We ran r2SCAN meta-GGA on zinc-blende GeSi and found that its BTE-calculated LTC along the a axis at 300 K using r2SCAN is 135.14 W m⁻¹ K⁻¹, its κph(300 K) parallel to b from the Peierls–Boltzmann equation at the r²SCAN level is 135.14 W m⁻¹ K⁻¹, its κL along c at 300 K (r2SCAN-BTE) is 135.14 W m⁻¹ K⁻¹, its phonon MFP at 50% of cumulative κL at 300 K from the Boltzmann transport equation with r2SCAN is 878.6 nm, its r2SCAN-BTE orientationally averaged lattice thermal conductivity at 300 K in the isotopically pure limit is 204.19 W m⁻¹ K⁻¹ and its r2SCAN BTE 4ph share of heat-carrying phonon scattering at T = 300 K is 12.0 %.